Calculated properties

According to binary-encounter-Bethe (BEB) theory on G0W0 levels//ωB97X-D3(BJ), gaseous BOF (name: fluorooxoboron) (remark: not checked against measurements) has a total electron-impact ionization cross section at 200 eV of 3.63 Å², a total electron-impact ionization cross section at 500 eV of 2.34 Å² and a total electron-impact ionization cross section at 1000 eV of 1.48 Å². According to binary-encounter-Bethe (BEB) theory on G0W0 levels//ωB97X-D3(BJ), gaseous AlF3(NHMe2) (name: (dimethylamine)trifluoroaluminium) (remark: not checked against measurements) has a total electron-impact ionization cross section at 200 eV of 11.5 Å², a total electron-impact ionization cross section at 500 eV of 7.22 Å² and a total electron-impact ionization cross section at 1000 eV of 4.50 Å². According to binary-encounter-Bethe (BEB) theory on G0W0 levels//ωB97X-D3(BJ), gaseous GeF(OH)3 (name: fluorotrihydroxygermane) (remark: not checked against measurements) has a total electron-impact ionization cross section at 200 eV of 8.31 Å², a total electron-impact ionization cross section at 500 eV of 5.24 Å² and a total electron-impact ionization cross section at 1000 eV of 3.27 Å². According to binary-encounter-Bethe (BEB) theory on G0W0 levels//ωB97X-D3(BJ), gaseous MoO2Cl2 (name: dichlorodioxomolybdenum) (remark: not checked against measurements) has a total electron-impact ionization cross section at 200 eV of 10.8 Å², a total electron-impact ionization cross section at 500 eV of 6.50 Å² and a total electron-impact ionization cross section at 1000 eV of 3.98 Å².